First-principles data

[mBEEF] AgMo (Pmma): volume per atom = 16.0 Å^3/atom
[r²SCAN] NiCo2Fe5 (R3m), (0001)-plane biaxial strain: +1.2%: volume per atom = 11.7 Å^3/atom